When a (10-10) slab of Ba3 Li1 O9 Os2 (P63/mmc) is calculated with r2SCAN meta-GGA, the E_vac − EF is 3.21 eV. We ran r2SCAN meta-GGA on a (001) slab of Co2 In5 Sc2 Zr2 (P2/m) and found that its E_vac − EF is 4.05 eV. We ran r2SCAN meta-GGA on a (101) slab of N2 O3 Zr8 (C2/m) and found that its E_vac − EF is 3.42 eV. When a (10-10) slab of 6H-perovskite Ba3MgIr2O9 is calculated with r2SCAN meta-GGA, the E_vac − EF is 3.00 eV. We ran r2SCAN+rVV10 on a (103) slab of C2 Ga1 V5 (Immm) and found that its E_vac − EF is 5.01 eV. We ran r2SCAN+rVV10 on a (001) slab of Hf1 Se1 Ta1 (P4/nmm) and found that its E_vac − EF is 4.05 eV. We ran r2SCAN meta-GGA on a (101) slab of Ga1 Mg2 Pt2 (C2/c) and found that its E_vac − EF is 4.29 eV. We ran r2SCAN meta-GGA on a (100) slab of L10 NiZn (no spin) and found that its E_vac − EF is 3.98 eV. We ran r2SCAN meta-GGA on a (210) slab of Ga1 Pd1 Sm1 (Pnma) and found that its E_vac − EF is 3.46 eV. When a (112) slab of Be3 Mn1 (P4/mmm) is calculated with r2SCAN meta-GGA, the E_vac − EF is 4.61 eV. We ran r2SCAN meta-GGA on a (10-11) slab of Ge2 Mn6 Sn4 Y1 (P6/mmm) and found that its E_vac − EF is 4.43 eV. We ran r2SCAN meta-GGA on a (110) slab of Co1 Ni1 Sc1 Si3 (I4/mmm) (no spin) and found that its E_vac − EF is 4.28 eV. When the (110) surface of Sc4MgZn5 (P4/mmm) is calculated with r2SCAN meta-GGA, the E_vac − EF is 3.85 eV. When a (101) slab of Cu1 Ga2 La1 (Cmmm) is calculated with r2SCAN meta-GGA, the E_vac − EF is 3.51 eV. When a (130) slab of ordered Hf0.5Zr2.5Si2 (P4/m) is calculated with r2SCAN meta-GGA, the E_vac − EF is 3.78 eV. When a (100) slab of Co1 Sb3 (Im-3) (no spin) is calculated with r2SCAN+rVV10, the E_vac − EF is 4.72 eV.